Calculated properties

TiSiC2 [R3m, no. 160], neutral Ti self-interstitial, pure-element reservoirs, 28-atom supercell / revPBE (remark: doubtful: it includes the strain energy of another functional's geometry) / E_f: 1.92 eV